Calculated properties

Task: estimate the HSE06@PBE result for tetragonal ordered Hf₀.₇₅Zr₀.₂₅O₂ (space group P4̄m2, No. 115).
Answer: theoretical maximum bandgap in the neighbourhood of the Fermi energy 6.405 eV and theoretical occupied-unoccupied gap 6.405 eV

Task: estimate the PBE+D3(BJ) result for the P(S) defect in trigonal ordered PtS₀.₅Se₁.₅ (space group P3m1, No. 156) (1-in-4 replacement).
Answer: substitution energy 0.26 eV

Task: estimate the GGA-PBEsol result for a nanosheet of monoclinic Sb₃GaSe₂Te₄ (space group Cm, No. 8) (1 layer thick) (remark: doubtful: the gap is so narrow that the bands may be crossed or inverted).
Answer: theoretical smallest direct gap 0.647 eV

Task: estimate the GGA-PBEsol result for the neutral V(N) defect (next to 6 Sc) in rhombohedral ordered Sc₀.₇₅Al₀.₂₅N (space group R3̄m, No. 166) (32-atom supercell).
Answer: theoretical maximum bandgap in the neighbourhood of the Fermi energy 0.251 eV and theoretical occupied-unoccupied gap 0.000 eV

Task: estimate the PET-MAD-S 1.6 (machine-learned potential) result for SnSi3C2Ge2 (space group Pm).
Answer: G_Hill 63.60 GPa, VRH-averaged elastic modulus E 160.1 GPa, Hill-averaged Poisson ratio 0.259, calculated Vickers hardness (empirical relation) 9.603 GPa, vL (polycrystal) 6.436 km s⁻¹ and transverse sound velocity vt of the polycrystalline aggregate 3.673 km s⁻¹

Task: estimate the GGA-PBEsol result for the O(N) defect (next to 3 Nb and 3 Zr) in hexagonal HfZr₂NbN₄ (space group P6̄m2, No. 187) (1-in-16 replacement).
Answer: substitution energy -1.18 eV

Q: What does GGA-PBEsol give for ζ′-Au₅Sn (remark: doubtful)?
A: The density of electronic states g(E) within roughly 0.4 eV on either side of the Fermi level is 0.252 states/eV per atom.

Q: What does revTPSS give for a neutral F interstitial in FeSi-type RuSi (space group P213) (32-atom cell, Si-rich) (remark: doubtful: it includes the strain energy of another functional's geometry)?
A: The E_form is 2.28 eV.

Q: What does LDA give for the (101̄0) surface plane of trigonal Ga₆AsP₂Sb₃ (space group P31m, No. 157) (thickness t = 18.7 Å) (remark: doubtful: it includes the strain energy of another functional's geometry)?
A: The surface energy γ is 0.52 J m-2.

Q: What does GGA-PBEsol give for rhombohedral Ta₃C₂P (space group R32, No. 155)?
A: The compression modulus is 258 GPa.

Q: What does LDA give for the Mg(Al) defect in hcp aluminium (space group P6₃/mmc, No. 194) (1-in-48 replacement)?
A: The density of electronic states g(E) within roughly 0.4 eV on either side of the Fermi level is 0.399 states/eV per atom.

Task: estimate the GGA-PBE result for the Mg(Co) defect in tetragonal NiCo₂S₄ (nickel cobalt sulphide) (space group I4₁/amd, No. 141) (1-in-8 replacement).
Answer: lattice parameter a 6.688 Å, c 9.419 Å, average distance from the dopant site to its 6 nearest neighbors 2.457 Å and relative change in volume per atom 3.344 %